Computed values

1. Cr diffusion in bulk hcp Ru: RPBE (remark: the same calculation in r2SCAN missed its lab check) energy penalty for substitutional occupancy by Cr relative to its most stable state there 0.00 eV, energy of the Cr_Ru–V_Ru pair relative to the most stable Cr state there 2.68 eV